## (100) Ba2Cs2F24Ga4Mg7 surface in Fd-3m
DFT (r2SCAN) results
remark: perhaps lowered by a distortion
surface energy σ: 0.49 J/m2